Computed values

With r²SCAN, we obtain for neutral V(Ti) (site 3 of 3) in hexagonal Ti6HfSiC4 [P-6m2] (calculated in a cell of 48 atoms) an avg. 1NN radial relaxation around the defect (+ outward, − inward) of 0.096 angstrom and a maximum host-atom displacement Δr_max of 0.115 angstrom.
Calculations on a neutral Mo vacancy (next to 2 Mo, 4 Nb and 2 Ta) in TaNb2Mo5 [I4/mmm] (32-atom cell) with r²SCAN yield an avg. 1NN radial relaxation around the defect (+ outward, − inward) of -0.022 angstrom and a maximum host-atom displacement Δr_max of 0.079 angstrom.
With r²SCAN, we obtain for a neutral Ga-on-Zr antisite (6-fold site) in Zr4GaC3 [P63/mmc] (48-atom cell) an avg. 1NN radial relaxation around the defect (+ outward, − inward) of 0.024 angstrom and a maximum host-atom displacement Δr_max of 0.072 angstrom.
With HSE06, we obtain for a neutral In-on-Al antisite (site 1 of 4) in InAl3P4 [P-4m2] (32-atom cell) an avg. 1NN radial relaxation around the defect (+ outward, − inward) of 0.137 angstrom and a maximum host-atom displacement Δr_max of 0.140 angstrom.
Calculations on neutral V(C) in hexagonal GaSc4C2Sb [P-6m2] (calculated in a cell of 32 atoms) with r²SCAN yield an avg. 1NN radial relaxation around the defect (+ outward, − inward) of 0.089 angstrom and a maximum host-atom displacement Δr_max of 0.245 angstrom.
Calculations on neutral V(Au) in rhombohedral InAg2AuSc4 [R-3m] (calculated in a cell of 32 atoms) with r²SCAN yield an avg. 1NN radial relaxation around the defect (+ outward, − inward) of -0.024 angstrom and a maximum host-atom displacement Δr_max of 0.139 angstrom.
With r²SCAN, we obtain for neutral Ga(In) (site 2 of 6) in monoclinic GaIn6P6Sb [Cm] (calculated in a cell of 42 atoms) an avg. 1NN radial relaxation around the defect (+ outward, − inward) of -0.142 angstrom and a maximum host-atom displacement Δr_max of 0.148 angstrom.
Calculations on neutral V(Zr) (site 3 of 3) in orthorhombic Zr5C4N [Immm] (calculated in a cell of 30 atoms) with r²SCAN yield an avg. 1NN radial relaxation around the defect (+ outward, − inward) of 0.152 angstrom and a maximum host-atom displacement Δr_max of 0.166 angstrom.
Calculations on neutral V(Al) (site 2 of 3) in tetragonal Al5Co4Fe [P4/mmm] (calculated in a cell of 40 atoms) with PBEsol yield an avg. 1NN radial relaxation around the defect (+ outward, − inward) of -0.095 angstrom and a maximum host-atom displacement Δr_max of 0.160 angstrom.
With r²SCAN, we obtain for neutral Co(S) in pyrite CoS2 (calculated in a cell of 24 atoms) an avg. 1NN radial relaxation around the defect (+ outward, − inward) of 0.060 angstrom and a maximum host-atom displacement Δr_max of 0.116 angstrom.
Calculations on neutral Pd(Mg) in tetragonal Pd6ScMg [P4/mmm] (calculated in a cell of 32 atoms) with r²SCAN yield an avg. 1NN radial relaxation around the defect (+ outward, − inward) of -0.008 angstrom and a maximum host-atom displacement Δr_max of 0.014 angstrom.
Calculations on neutral V(Y) in tetragonal CoRuY2Si2 [P-4m2] (calculated in a cell of 24 atoms) with r²SCAN yield an avg. 1NN radial relaxation around the defect (+ outward, − inward) of -0.011 angstrom and a maximum host-atom displacement Δr_max of 0.100 angstrom.
Calculations on neutral V(Ta) in orthorhombic TaLaN2O [Pmc21] (calculated in a cell of 40 atoms) with r²SCAN yield an avg. 1NN radial relaxation around the defect (+ outward, − inward) of 0.103 angstrom and a maximum host-atom displacement Δr_max of 0.391 angstrom.
Calculations on neutral V(Ge) (site 3 of 5) in monoclinic SnGe3 [C2] (calculated in a cell of 36 atoms) with r²SCAN yield an avg. 1NN radial relaxation around the defect (+ outward, − inward) of -0.416 angstrom and a maximum host-atom displacement Δr_max of 1.372 angstrom.
With r²SCAN, we obtain for neutral V(Mg) (next to 12 Co and 4 Mg) in trigonal Co8NbMg3 [P3m1] (calculated in a cell of 36 atoms) an avg. 1NN radial relaxation around the defect (+ outward, − inward) of -0.022 angstrom and a maximum host-atom displacement Δr_max of 0.178 angstrom.
With r²SCAN, we obtain for neutral V(Ba) (site 2 of 2) in trigonal Cr2NbBa3O9 [P-3m1] (calculated in a cell of 30 atoms) an avg. 1NN radial relaxation around the defect (+ outward, − inward) of 0.022 angstrom and a maximum host-atom displacement Δr_max of 0.238 angstrom.